First-principles data

alpha-Al2O3 (R-3c), Cl on O's site next to a vacancy of Al, charge -1, spin 1/2, about C1 symmetry, nucleus: Cl with 3 Al at 2.18 to 2.37 Å, part of the defect, 2.63 Å from the atom with the most spin
functional: DD-PBE0 on HSE06 geometries
³⁵Cl nuclear quadrupole coupling constant e²qQ/h: 14.4 MHz
∫(ρ↑ − ρ↓) dV over the atom's Voronoi cell: 0.052 electrons

3C-SiC, Cl_C, 3C polytype, charge +2, spin 1/2, about Td symmetry, nucleus: Cl with 4 Si at 2.30 to 2.31 Å, part of the defect, 2.3 Å from the atom with the most spin
functional: HSE06
remark: the cell is far too small for this state
³⁵Cl nuclear quadrupole coupling constant e²qQ/h: 0.00 MHz
∫(ρ↑ − ρ↓) dV over the atom's Voronoi cell: 0.011 electrons
local s-channel spin population (PAW-sphere projection): 0.010 electrons
N_p↑ − N_p↓ in the atom's PAW sphere: -0.002 electrons

diamond (C), Cl_C, charge +2, spin 1/2, about C3v symmetry, nucleus: Cl with 4 C at 1.73 to 2.05 Å, part of the defect, 2.05 Å from the atom with the most spin
functional: DD-PBE0 on HSE06 geometries
³⁵Cl nuclear quadrupole coupling constant e²qQ/h: 57.7 MHz
∫(ρ↑ − ρ↓) dV over the atom's Voronoi cell: 0.187 electrons